First-principles data

Calculations on a Te atom occupying a Zn lattice site (site 1 of 2) in alpha-zinc orthovanadate (substituted fraction x = 1/6) with PBEsol+DMFT yield a largest lasting magnetic moment of any d shell in the paramagnetic regime of 0.951 μB and a largest instantaneous d-shell magnetic moment of 1.594 μB.